Compound	Space group	Case	measured	Functional	Remark	Result
orthorhombic BaPdS2 (110) on a rhombohedral GeSb2Te4 (0001) substrate	-	-	-	r2SCAN+rVV10	-	interface separation energy 0.324 J/m2; shortest nearest-neighbour distance across the interface 3.26 Å; interfacial dipole energy -0.902 eV
monoclinic In2Ge2O7 (110)/cubic MgSe (100)	-	-	-	r2SCAN+rVV10 with HSE06 band edges	-	valence band offset Ev(In2Ge2O7) − Ev(MgSe) -3.03 eV; conduction band offset Ec(In2Ge2O7) − Ec(MgSe) -1.68 eV
Pm-3m CoAl(100) on F-43m YNiSb(100)	-	-	-	r2SCAN+rVV10	this method failed a lab check: work of separation	interface separation energy 3.54 J/m2
orthorhombic FeSe2 (010) on a tetragonal Ba2HfS4 (001) substrate	-	-	-	r2SCAN+rVV10	-	interface separation energy 0.613 J/m2; shortest nearest-neighbour distance across the interface 3.03 Å; interfacial dipole energy 1.38 eV
I4/mmm Ca4As2O(001) on Pm-3m SrTiO3(100)	-	-	-	r2SCAN+rVV10 with HSE06 band edges	-	valence band offset Ev(Ca4As2O) − Ev(SrTiO3) 3.40 eV; conduction band offset Ec(Ca4As2O) − Ec(SrTiO3) 1.93 eV
hexagonal MoS2 (0001) on a cubic ZrOS (110) substrate	-	-	-	r2SCAN+rVV10	-	interface separation energy 0.285 J/m2; shortest nearest-neighbour distance across the interface 3.06 Å; interfacial dipole energy -0.155 eV
Sc2CrC3	Pbam, No. 55	-	-	r2SCAN+rVV10	-	interfacial adhesion work W_adh with Cu(111) at the r²SCAN+rVV10 level 3.36 J/m2; wetting ratio with the copper (111) surface calculated using r2SCAN with the rVV10 van der Waals correction 0.902
Ni3Te2	P2_1/m, No. 11	-	-	r2SCAN+rVV10	-	volumetric mass density 8.44 g/cm³; energy relative to the most stable decomposition products 9 meV atom⁻¹; cohesion energy 4.11 eV per atom; Fermi-level density of states 0.77 per eV per atom
orthorhombic YScO3 (110) on a rhombohedral TeO3 (01-12) substrate	-	-	-	r2SCAN+rVV10	-	interface separation energy 2.72 J/m2; shortest nearest-neighbour distance across the interface 1.90 Å; interfacial dipole energy -5.19 eV
Fm-3m AgBr(110) on Pm-3m BaSnO3(110), fit 3	-	-	-	r2SCAN+rVV10 with HSE06 band edges	-	valence band offset Ev(AgBr) − Ev(BaSnO3) 1.02 eV; conduction band offset Ec(AgBr) − Ec(BaSnO3) 0.376 eV
R-3c LaAlO3(11-20) on F-43m AlSb(110)	-	-	-	r2SCAN+rVV10	-	interface separation energy 1.17 J/m2; shortest nearest-neighbour distance across the interface 1.79 Å; interfacial dipole energy -1.28 eV
orthorhombic OsAs2 (010)/cubic Si (110), lattice match 2	-	-	-	r2SCAN+rVV10 with HSE06 band edges	-	valence band offset Ev(OsAs2) − Ev(Si) -0.706 eV; conduction band offset Ec(OsAs2) − Ec(Si) -0.568 eV
P63/mmc Ti2InN(10-10) on Fm-3m BaS(100)	-	-	-	r2SCAN+rVV10 with HSE06 band edges	this method failed a lab check: a barrier's change between two metals on one substrate	Schottky barrier to the conduction band 1.03 eV; Schottky barrier to the valence band 2.03 eV
Y4CoSe3	P2/c	-	-	r2SCAN	-	cell volume per atom 24.2 Å3/atom
P21/c SrBiO3(10-1) on P-4m2 InGaAs2(112) [zincblende (110)], fit 4	-	-	-	r2SCAN+rVV10 with HSE06 band edges	-	valence band offset Ev(SrBiO3) − Ev(InGaAs2) -0.873 eV; conduction band offset Ec(SrBiO3) − Ec(InGaAs2) -0.342 eV
cubic Fe (110) on a hexagonal RhTe (10-10) substrate	-	-	-	r2SCAN+rVV10	-	interface separation energy 2.51 J/m2; shortest nearest-neighbour distance across the interface 2.55 Å; contact potential difference (CPD) 0.243 eV
P42/mnm RuIn3(101) on P-4m2 AlInAs2(100) [zincblende (110)]	-	-	-	r2SCAN+rVV10	-	interface separation energy 1.35 J/m2; shortest nearest-neighbour distance across the interface 2.41 Å; interfacial dipole energy -0.507 eV
tetragonal V3B2 (100) deposited on monoclinic LaTaO4 (100), lattice match 2	-	-	-	r2SCAN+rVV10 with HSE06 band edges	this method failed a lab check: a barrier's change between two metals on one substrate	Schottky barrier to the conduction band 0.426 eV; Schottky barrier to the valence band 4.57 eV
monoclinic NdS2 (010)/cubic CaS (100), lattice match 2	-	-	-	r2SCAN+rVV10 with HSE06 band edges	4f levels left out	valence band offset Ev(NdS2) − Ev(CaS) 0.750 eV; conduction band offset Ec(NdS2) − Ec(CaS) -1.63 eV
monolayer LaOI stacked on monolayer MoxW1−xS2 (x = 0.5)	-	-	-	r2SCAN+rVV10 with HSE06 band edges	this method failed a lab check: barrier for holes	valence band offset Ev(Mo0.5W0.5S2) − Ev(LaOI) 0.935 eV
BaIn on amorphous SiO2	-	-	-	r2SCAN	a learned potential made the glass	effective gate work function φm,eff 2.87 eV; Φm of the separated electrode 2.25 eV; unrelaxed Wad 2.12 J/m2
cubic ZnTe (110)/cubic CdSe (110)	-	-	the interface of ZnTe with CdSe: valence band offset 0.64 eV (ZnTe's edge is the higher, film); the interface of ZnTe with CdSe (zincblende): conduction band offset 1.22 eV (in size, film, type II alignment, x-ray photoelectron spectroscopy)	r2SCAN+rVV10 with HSE06 band edges	-	valence band offset Ev(ZnTe) − Ev(CdSe) 0.821 eV; conduction band offset Ec(ZnTe) − Ec(CdSe) 1.47 eV
MAB phase manganese aluminum boride	-	-	-	r2SCAN+rVV10	-	interfacial adhesion work W_adh with Mg(0001) at the r²SCAN+rVV10 level 2.24 J/m2; γ_int with Mg(0001) (r²SCAN+rVV10) 0.61 J/m2; wetting ratio with the magnesium (0001) surface calculated using r2SCAN with the rVV10 van der Waals correction 1.584
orthorhombic Co2Si (101) on a hexagonal SrCuAs (11-20) substrate	-	-	-	r2SCAN+rVV10	this method failed a lab check: work of separation	interface separation energy 2.30 J/m2
cubic NbIr3 (110) on a tetragonal Hf5Te4 (100) substrate, lattice match 2	-	-	-	r2SCAN+rVV10	-	interface separation energy 3.76 J/m2; shortest nearest-neighbour distance across the interface 2.55 Å; contact potential difference (CPD) 1.37 eV
bilayer ZrNI	-	-	-	r2SCAN+rVV10	-	separation work 0.246 J/m2; shear stiffness per unit area 14.1 GPa/nm; vertical separation Δz from the lower layer's top atom to the upper layer's bottom atom 3.17 Å
TaSi2 contact to GaAs (110)	-	-	-	r2SCAN	-	interface energy per unit area 1.51 J/m2
BaPdO3	Pm-3m	(110) surface	-	r2SCAN	-	E_surf 0.87 J/m2
cubic LaSe (100) on a tetragonal Ba2ZnN2 (001) substrate	-	-	-	r2SCAN+rVV10	this method failed a lab check: work of separation	interface separation energy 1.80 J/m2
trigonal AlAsO4 (0001) on a trigonal SnS2 (0001) substrate	-	-	-	r2SCAN+rVV10	-	interface separation energy 0.322 J/m2; shortest nearest-neighbour distance across the interface 2.45 Å; interfacial dipole energy 0.576 eV
cubic Na (110) on a cubic LaSn3 (110) substrate	-	-	-	r2SCAN+rVV10	-	interface separation energy 1.03 J/m2; shortest nearest-neighbour distance across the interface 3.09 Å; contact potential difference (CPD) -1.30 eV
hexagonal LiPd (10-10) on a tetragonal SrMoO4 (001) substrate	-	-	-	r2SCAN+rVV10	-	shortest nearest-neighbour distance across the interface 1.92 Å; interfacial dipole energy 0.936 eV